First-principles data

NiAl film grown by thermal ALD from successive Ni(CH2CHCH2)2, Al(CH3)3 and H2 exposures, in that order, on Al/Ni-terminated NiAl(110), doses: 10 Pa for 2 s then 100 Pa for 10 s then 100 Pa for 10 s, with 5 s purges by a mean-field microkinetic model on rev-vdW-DF2 (worse than guessing on published processes) (remark: this model missed its lab check; growth from the precursor alone may be false; the model has no sink for the precursor's carbon, so any that stays limits growth; self-limited growth, with solid C favoured) => net Al atom uptake per ALD cycle at 200 °C 0.92 atoms/nm², net Ni atom uptake per ALD cycle at 200 °C 0.90 atoms/nm²
clean TiN (100) facet, reaction SiMe2(NMe2)2 → C6H17N2Si* + H* (by C-H scission, on the surface's metal atoms; SiMe2(NMe2)2 = bis(dimethylamino)dimethylsilane), 1.16 nm² surface unit cell by RPBE//r²SCAN+rVV10 (remark: r2SCAN+rVV10 missed its lab check on barriers) => surface reaction barrier starting from the adsorbed state 1.87 eV, ETS relative to the separated reactants 2.76 eV
hydroxylated m-HfO2(-111) (2.3 terminal OH nm⁻², 2.3 bridging OH nm⁻²), reaction O-H* + MoO2Cl2 → O-MoO2Cl* + HCl (first ligand exchange), surface cell area 1.31 nm² by r²SCAN+rVV10 (remark: the saddle covers only part of the step) => zero-point energy correction to the activation energy from the adsorbed state -0.01 eV, ZPE contribution to the saddle-point energy relative to the separated reactants 0.03 eV
bulk Si (Fd-3m) containing B_Si defects at a site fraction of 1.56% (7.7×10²⁰ cm⁻³), periodic charge-neutral doping, pristine r2SCAN lattice constants, SOC not included by LAK on r²SCAN geometries (remark: not checked against measurements) => host-core-aligned shift of the valence band maximum (VBM) with doping 0.086 eV, spectral weight PKm(k) of the valence band edge state 99 %, percentage contribution of boron to the valence band maximum (VBM) 2.3 %, ΔE_CBM (doped minus undoped, host cores aligned) 0.073 eV, remaining spectral weight at the bottom of the conduction band 100 %, B share of the CB edge 0.6 %
pair of neutral Ni and In atoms in vacuum, lowest state found, impact parameter b = 0, vs. Ecm by scalar-relativistic ωB97M-V (remark: not checked against measurements) => classical turning point at 1 eV 1.911 Å, classical turning point at 3 eV 1.796 Å, classical turning point at 10 eV 1.587 Å, classical turning point at 30 eV 1.360 Å, classical turning point at 100 eV 1.096 Å, classical turning point at 300 eV 0.852 Å
indium arsenide (InAs) in F-43m, no. 216, Ti substituting for In at an intrinsic stacking fault (ISF) on (111), +1 charge state, referenced to the corresponding bulk site on the energetically favored side of the polar fault by PBEsol on rescaled r²SCAN geometries (VASP) (remark: not checked against measurements; uncertain by about 0.005 eV from the potential step across the fault) => E_site at d = 0.4 Å from the fault center (cation-face side, hexagonal layer) -0.066 eV, site energy at 3.1 Å from the fault center toward the anion face (hexagonal stacking) -0.043 eV
HCOOH on a-Al2O3 with 7.2 F per nm², adsorbed as the whole molecule, 0.90 per square nanometre by r²SCAN+rVV10 (remark: one small patch, and a learned potential made the glass; the surface is metastable, as it has a lower form) => deformation energy of the surface 0.58 eV, ΔE_def of the adsorbate 0.28 eV, interaction energy (E_int) of the distorted fragments, adsorbate and surface -2.62 eV, nonlocal vdW term of the adsorption energy -0.16 eV, change in zero-point vibrational energy on adsorption 0.06 eV, ω_max of the adsorbate (harmonic) 3180 cm^-1
the gas-phase ligand exchange IrF6 + SiH2I2 → IrF5I + SiH2FI by CCSD(T)//ωB97X-D3(BJ) (remark: not checked against measurements; strong spin-orbit coupling is left out) => heat of reaction ΔH at 298 K -130.1 kJ mol⁻¹
fluorinated (111) surface of cubic bixbyite In2O3 with 3.4 bridging F atoms per nm², surface F atom (bonded to 2 In; 0.3 Å below the surface's top heavy atom; one of 3 alike) by PBEsol ΔSCF on r²SCAN+rVV10 geometries (remark: its lab check passed, but had no case like this) => F 1s BE (vs. E_vac, one-point calibration to experiment) 690.31 eV
B-O bond cleavage in B(OH)2-OSi(OH)3 (a borosilicate glass cluster model) by F⁻ in aqueous solution, associative pathway, 3 additional explicit waters, etchant concentration 1 mol/L by PBE0-D3(BJ)/SMD//B3LYP-D4 (remark: this method missed its lab check; the change with temperature is unreliable) => log10 of the reaction rate per bond in 1/s from the Eyring equation at 80 °C with 1 M etchant 1.5
an isolated pair of neutral H and V atoms, lowest electronic state found, relative to the separate atoms by scalar-relativistic CCSD(T) (remark: not checked against measurements) => interatomic potential energy U(r) at r = 0.6 Å 37.16 eV, interatomic potential energy U(r) at r = 0.7 Å 21.82 eV, interatomic potential energy U(r) at r = 0.8 Å 13.13 eV, interatomic potential energy U(r) at r = 0.9 Å 7.692 eV, interatomic potential energy U(r) at r = 1 Å 4.034 eV, interatomic potential energy U(r) at r = 1.1 Å 1.583 eV
amorphous oxide with a metal composition of In:Ga:Zn = 1:1:2, Zn atom (bonded to 5 O; to 4 O without the defect; 2.55 Å from the defect) at an O vacancy holding two H (charge +2; as one H on metal and a hydroxyl; the missing O was bonded to 1 In, 1 Ga and 2 Zn; nearest metals In at 2.0 Å, Zn at 2.2 Å, Zn at 2.4 Å, Ga at 2.6 Å and Zn at 3.5 Å) by HSE06 on r²SCAN geometries (remark: such values missed their lab check; a learned potential made the glass; includes a lasting rearrangement of the glass) => C_Q (e²qQ/h) of ⁶⁷Zn -24.5 MHz
O substituting for one Si atom at a depth of 3.4 Å in Si/Ti-terminated TiSi(210), axes b < c < a, O relaxes off the site by rev-vdW-DF2 => height h of O above the top atoms of the bare surface -3.18 Å, off-site relaxation distance of oxygen 0.83 Å, shortest O–Ti distance 1.91 Å, AIM atomic charge q_O -1.30 e, maximum atomic displacement d_max in the host 0.38 Å
Nb at the bcc Mo Σ17 (530)[001] symmetric tilt grain boundary, one impurity atom per 0.87 nm² by RPBE (remark: the same calculation in r2SCAN missed its lab check) => min E_seg vs. substitutional solute in bulk Mo (E_seg < 0: segregation favored) -0.17 eV
e + IrF3(NH2) → F + IrF2(NH2)+ + 2e (dissociative ionization, gas phase) by CCSD(T)//ωB97X-D3(BJ) (remark: not checked against measurements) => 0 K thermochemical threshold energy 12.50 eV
perovskite compound SrTiO3, (111) film clamped to the lattice of SrNbO3, space group Cc, pseudocubic axes a ≤ b ≤ c by LDA (remark: the same calculation in PBEsol on the r2SCAN+rVV10 structure missed its lab check) => high-frequency dielectric constant along a 5.87, optical dielectric constant along the b axis 6.02, high-frequency relative permittivity parallel to the c axis 6.05